DFT results

| compound | space group | case | theory | remark | result | lab value |
|---|---|---|---|---|---|---|
| rhombohedral ordered GaP0.6As0.4 | R3m | biaxially strained by +2.4% in the (0001) plane | GFN1-xTB (tight binding) | - | ΔE vs. the undeformed cell 10.83 meV/atom; direction-averaged in-plane stress σip (positive for tension) 3.009 GPa | - |
| vanadium rhenium sulfide (VReS4) | - | sheet | PBE+SOC | - | calculated energy band gap 1.19 eV | - |
| SiGe5P8 | Pm | - | r2SCAN | - | formation energy per atom 0.21 eV/atom | - |
| cubic Cs3Sb | - | - | RPBE | - | average electron effective mass 0.21 m_e | - |
| monoclinic magnesium tin oxide (MgSn2O3) | P21/m | [010] axis strained uniaxially by -1.2% | PBE+D3(BJ) | - | ΔE vs. the undeformed cell 0.335 meV/atom; uniaxial tensile stress (negative in compression) -0.531 GPa | - |
| 1T-HfSe2 | - | biaxially strained by -1.5% in the (0001) plane | HSE03 | - | calculated energy band gap 0.52 eV | unstrained HfSe2 (P-3m1): band gap 1.1 eV |
| 3R-MoSSe | R3m | - | PBE+D3(BJ) | - | average electron effective mass 0.59 m_e | - |
| tetragonal ordered Ba0.5Sr0.5HfO3 | P4/mmm | biaxially strained by -1% in the (001) plane | PBE | - | ΔE vs. the undeformed cell 3.683 meV/atom; direction-averaged in-plane stress σip (positive for tension) -3.908 GPa | - |
| alpha-Ga2O3 | - | biaxially strained by -2% in the (0001) plane | PBEsol | - | minimum optical phonon frequency ω_min at the Γ point (imaginary modes negative) 156.6 cm-1 | - |
| NaAuCl2 | Amm2 | at 3 GPa | PBE | - | density of states N(E) averaged over approximately EF ± 0.2 eV 0.073 states/eV per atom | - |
| rhombohedral Cd2PCl | R3m | (0001) biaxial strain, ε∥ = +2.4%, ε⊥ = 0 | PET-OMat-S (machine-learned potential) | - | ΔE vs. the undeformed cell 9.925 meV/atom; direction-averaged in-plane stress σip (positive for tension) 2.100 GPa | - |
| monoclinic iron tantalum oxide (FeTaO4) | P21/c | - | AM05 | - | maximum local spin moment 3.840 μ_B | FeTaO4 (P42/mnm): ordered moment 2.96 μB (for Fe, 77 K) |
| Ga3AlO6 | Cm | -0.5% biaxial strain in the (010) plane | PBEsol | doubtful | directionally averaged hole effective mass (harmonic mean) 3.193 m_e | - |
| orthorhombic ordered Mg0.75Zn0.25O | Cmmm | - | PBEsol | - | G_VRH 105.8 GPa; Young's modulus (Voigt–Reuss–Hill average) 261.8 GPa; energy difference ΔE with respect to the R-3m phase -2.74 meV/atom; Poisson's ratio (Voigt–Reuss–Hill average) 0.238; speed of sound (longitudinal, polycrystalline) 8.315 km/s | - |
| cubic Laves phase LaAl2 | - | - | LDA (VWN) | - | density of states N(E) averaged over approximately EF ± 0.2 eV 0.648 states/eV per atom | - |
| tetragonal Ga4Sb3Bi | P-4m2 | - | PBE+D4 | - | formation energy per atom -0.05 eV/atom | - |
| rhombohedral ordered K0.5Li0.5TaO3 | R3 | - | SevenNet-l3i5 (machine-learned potential) | - | G_VRH 24.37 GPa; Young's modulus (Voigt–Reuss–Hill average) 63.42 GPa; c11 181.7 GPa; c12 90.71 GPa; c13 14.09 GPa; c33 39.63 GPa | - |
| trigonal tin silicide (SnSi2) | P3m1 | - | PBE0 | - | calculated lowest direct band-gap energy E_dir 1.146 eV | - |
| Bi2FeAlO6 | R3 | +2% biaxial strain in the (0001) plane, other dimensions held | PBE+U | not the ground state | maximum local spin moment 4.129 μ_B | - |
| cubic ordered BaZr0.5Ti0.5O3 | Fm-3m | [111] axis strained uniaxially by -0.5% | r2SCAN | - | average volume per atom 13.7 Å³ per atom | - |
| GaAl2P2As | Cm | - | GFN1-xTB (tight binding) | - | minimum optical phonon frequency ω_min at the Γ point (imaginary modes negative) 52.32 cm-1 | - |
| indium gallium selenide (In2GaSe3) | - | sheet | WC | - | electron affinity (EA) 4.02 eV | - |
| orthorhombic gallium aluminum antimonide (GaAl2Sb3) | Imm2 | [010] axis strained uniaxially by -2% | PBE | - | longest center-to-vertex distance in the Ga coordination polyhedron 2.693 angstrom; strain averaged over the two transverse directions 0.469 % | - |
| zinc-blende AlP | F-43m | - | PBEsol | - | static relative permittivity 10.4 | static permittivity 9.8 (300 K) |